DFT-r2SCAN predicts that the nearest metal to an H on metal at interstitial H (charge -1) in non-crystalline InGaZnO4 (remark: such values missed their lab check, which had only other elements; a learned potential made the glass; some sites include a lasting rearrangement of the glass; most sites probably have a lower form) has a site-averaged magnitude of C_Q for ¹¹⁵In (16 sites with In in that position) of 223 MHz, a ¹¹⁵In quadrupole coupling e²qQ/h (C_Q), smallest magnitude among 16 sites occupied by In of 112 MHz, a max abs(C_Q) for ¹¹⁵In over 16 sites where that atom is In of 420 MHz, a 1σ spread in the magnitude of C_Q(¹¹⁵In) across 16 In sites of 87 MHz, a size of the quadrupole coupling C_Q of ¹¹⁵In (mean over the 8 sites where it's bonded to 4 O and 1 H) of 247 MHz and a size of the quadrupole coupling C_Q of ¹¹⁵In (mean over the 8 sites where it's bonded to 5 O and 1 H) of 199 MHz.
HSE06 on r2SCAN geometries gives a metal with a share of the trapped electrons at an O vacancy (charge 0) in amorphous In-Ga-Zn-O (In:Ga:Zn = 5:1:6) (remark: such values missed their lab check, which had only other elements; a learned potential made the glass; some sites may ionize in a larger cell; some sites include a lasting rearrangement of the glass) a site-averaged magnitude of C_Q for ¹¹⁵In (15 sites with In in that position) of 260 MHz, a ¹¹⁵In quadrupole coupling e²qQ/h (C_Q), smallest magnitude among 15 sites occupied by In of 86 MHz, a max abs(C_Q) for ¹¹⁵In over 15 sites where that atom is In of 374 MHz, a 1σ spread in the magnitude of C_Q(¹¹⁵In) across 15 In sites of 78 MHz, a mean absolute ¹¹⁵In NQCC (C_Q) for the 8 sites with 3 O in the first coordination shell of 264 MHz and a mean absolute ¹¹⁵In NQCC (C_Q) for the 6 sites with 4 O in the first coordination shell of 252 MHz.
HSE06 on r2SCAN geometries predicts that the nearest metal to an H on metal at an O vacancy holding one H (charge +1) in amorphous In-Ga-Zn-O (In:Ga:Zn = 5:1:3) (remark: such values missed their lab check, which had only other elements; a learned potential made the glass; some sites aren't minima in HSE06; some sites include a lasting rearrangement of the glass) has a site-averaged magnitude of C_Q for ¹¹⁵In (6 sites with In in that position) of 249 MHz, a ¹¹⁵In quadrupole coupling e²qQ/h (C_Q), smallest magnitude among 6 sites occupied by In of 173 MHz, a max abs(C_Q) for ¹¹⁵In over 6 sites where that atom is In of 295 MHz, a 1σ spread in the magnitude of C_Q(¹¹⁵In) across 6 In sites of 48 MHz, a size of the quadrupole coupling C_Q of ¹¹⁵In (mean over the 3 sites where it's bonded to 4 O and 1 H) of 249 MHz and a size of the quadrupole coupling C_Q of ¹¹⁵In (mean over the 3 sites where it's bonded to 5 O and 1 H) of 249 MHz.
HSE06 on r2SCAN geometries predicts that the metal atom (of those within 4 Å) whose 1s level changes most at interstitial H (charge +1) in amorphous In-Ga-Zn-O (In:Ga:Zn = 1:1:2) (remark: such values missed their lab check, which had only other elements; a learned potential made the glass; some sites include a lasting rearrangement of the glass) has a site-averaged magnitude of C_Q for ¹¹⁵In (4 sites with In in that position) of 184 MHz, a ¹¹⁵In quadrupole coupling e²qQ/h (C_Q), smallest magnitude among 4 sites occupied by In of 119 MHz, a max abs(C_Q) for ¹¹⁵In over 4 sites where that atom is In of 242 MHz and a 1σ spread in the magnitude of C_Q(¹¹⁵In) across 4 In sites of 62 MHz.
LAK on r2SCAN geometries predicts that a metal with a share of the trapped electrons at interstitial H (charge -1; with two electrons trapped on metals) in amorphous In-Ga-Zn oxide (In:Ga:Zn = 3:1:1) (remark: such values missed their lab check, which had only other elements; a learned potential made the glass; most sites may ionize in a larger cell; most sites include a lasting rearrangement of the glass; most sites are probably less stable than at charge +1) has a site-averaged magnitude of C_Q for ¹¹⁵In (17 sites with In in that position) of 285 MHz, a ¹¹⁵In quadrupole coupling e²qQ/h (C_Q), smallest magnitude among 17 sites occupied by In of 132 MHz, a max abs(C_Q) for ¹¹⁵In over 17 sites where that atom is In of 463 MHz, a 1σ spread in the magnitude of C_Q(¹¹⁵In) across 17 In sites of 105 MHz, a mean absolute ¹¹⁵In NQCC (C_Q) for the 4 sites with 3 O in the first coordination shell of 354 MHz and a mean absolute ¹¹⁵In NQCC (C_Q) for the 8 sites with 4 O in the first coordination shell of 315 MHz.
LAK on r2SCAN geometries gives the nearest metal to an H on metal at an O vacancy holding one H (charge -1; with two electrons trapped on metals) in amorphous In-Ga-Zn-O (In:Ga:Zn = 3:2:1) (remark: such values missed their lab check, which had only other elements; a learned potential made the glass; most sites may ionize in a larger cell; some sites include a lasting rearrangement of the glass; most sites are probably less stable than at charge +1) a site-averaged magnitude of C_Q for ¹¹⁵In (4 sites with In in that position) of 237 MHz, a ¹¹⁵In quadrupole coupling e²qQ/h (C_Q), smallest magnitude among 4 sites occupied by In of 111 MHz, a max abs(C_Q) for ¹¹⁵In over 4 sites where that atom is In of 367 MHz and a 1σ spread in the magnitude of C_Q(¹¹⁵In) across 4 In sites of 122 MHz.